Calculations on the niobium trisulphide-HP(10$\bar{2}$) surface in P2$_1$/m with r2SCAN+rVV10 yield a surface energy of 0.2 J/m2.
With r2SCAN+rVV10, we obtain for the AgCu$_3$S$_8$(3$\bar{1}$$\bar{2}$1) surface in R$\bar{3}$ a surface energy of 0.6 J/m2.
With r2SCAN, we obtain for the (1-11) surface of Rb3K11(Se3)(PO4)4 in P1 a surface energy of 0.3 J/m2.
With PBEsol, we obtain for the V$_9$InSn$_2$(12$\bar{3}$2) surface in P$\bar{3}$c1 a surface energy of 2.1 J/m2.
Calculations on the (010) surface of Pt2MoO7 in P21/c with r2SCAN yield a surface energy of 0.6 J/m2.
Calculations on the LiLa$_3$HfTiO$_9$(010) surface in P1 with r2SCAN yield a surface energy of 1.3 J/m2.
Calculations on the V$_6$InSn(100) surface in Amm2 with r2SCAN yield a surface energy of 1.8 J/m2.
Calculations on the strontium difluoride(11$\bar{2}$0) surface in P$\bar{6}$2m with r2SCAN yield a surface energy of 0.7 J/m2. In the lab, SrF2 (fluorite, Fm-3m) shows a surface energy of 0.26 J/m² (controlled cleavage).
Calculations on the (10-2) surface of NiPd3Si4 in P21/m (no spin) with r2SCAN yield a surface energy of 1.5 J/m2.
Calculations on the scheelite scandium orthovanadate(101) surface with r2SCAN yield a surface energy of 0.9 J/m2.
With r2SCAN, we obtain for the Cu$_3$MnCr$_4$O$_{12}$(100) surface in Im$\bar{3}$ a surface energy of 1.4 J/m2.
Calculations on the (111) surface of Cu4SiTe4 in P2221 with r2SCAN (remark: perhaps lowered by a distortion) yield a surface energy of 0.1 J/m2.
With r2SCAN, we obtain for the HfTe(103) surface in I4$_1$md a surface energy of 1.1 J/m2.
With r2SCAN+rVV10, we obtain for the carbon monoxide(011) surface in Pnma a surface energy of 0.1 J/m2.
Calculations on the (20-1) surface of Sc6Mn3Ni6RuGa2 in C2/m with r2SCAN yield a surface energy of 1.8 J/m2.
Calculations on the V$_9$TlSn$_2$(20$\bar{2}$1) surface in P$\bar{3}$c1 with r2SCAN yield a surface energy of 1.9 J/m2.